First-principles data

Q: What does DD-r²SCAN give for Tc on Hf's site in monoclinic HfO2 in P21/c (net spin 2 μB at charge -1 and 1 μB at charge -2)?
A: The mass-weighted displacement ΔQ between the charge states (-1/-2) is 1.65 amu^½ Å and the largest displacement of an atom between the charge states (-1/-2) is 0.12 Å.